Calculated properties

1. organosilicate glass (SiCOH) with one methyl group to three Si (modelled as Si30C10O55H30), reaction Si-O + HCl → Si-Cl + H-O of one molecule with one Si-O bond, at one 1.62 Å bond picked as typical, with the attacked Si bonded to 4 O, and the leaving O to 2 Si at an angle of 132° to the bond: transition-state theory on r2SCAN+rVV10 (remark: not checked against measurements; the glass is a bond-switching model; the highest of 2 saddles; no tunnelling or back reaction) log10 of the prefactor in s⁻¹ (including the zero-point term, 900 °C) 11.9
2. a-SiCN:H with 39 at.% H (modeled as Si₃₆N₂₂C₂₈H₅₄), one CO2 molecule, at one cell's bottleneck, in a ring of 12 Si, 5 C and 7 N atoms, centred 1.79 Å from the nearest atom of the undisturbed glass, closest contact O to H 1.99 Å: r2SCAN+rVV10 (remark: not checked against measurements; the glass is a bond-switching model; for the intact gas, which may also react with the glass) barrier to permeation (highest point of the easiest path through the glass, relative to the free gas) 1.14 eV, barrier to diffusion (highest point of the easiest path through the glass, relative to the lowest site) 1.70 eV, zero-point correction to the barrier to permeation 0.04 eV
3. isolated slab with 8 metal-atom layers built from bulk Fm-3m HfO₂ in the (111) orientation, bare, held to its symmetry: r2SCAN+rVV10 (remark: not checked against measurements; keeps its phase only while its symmetry is held) mean cation Bader charge in cation layer 1 (counted from the surface, mean of both faces) 2.68 e, mean cation Bader charge in cation layer 2 (counted from the surface, mean of both faces) 2.70 e, mean cation Bader charge in cation layer 3 (counted from the surface, mean of both faces) 2.70 e, mean cation Bader charge in cation layer 4 (counted from the surface, mean of both faces) 2.70 e
4. reaction RuCp2* → Ru(cyclo[CCHCHCHCH])(Cp)* + H* on Ru(0001) precovered with 7.5 NH per nm², 1.59 nm² cell: harmonic transition-state theory on RPBE//rev-vdW-DF2 (remark: may be too fast, as any rise to the separated fragments isn't counted; the reactant is unbound in this method, so this means little) log10 of the forward rate constant in s⁻¹ (200 °C) 1.3, log10 of the forward rate constant in s⁻¹ (300 °C) 3.3, log10 of the forward rate constant in s⁻¹ (400 °C) 4.7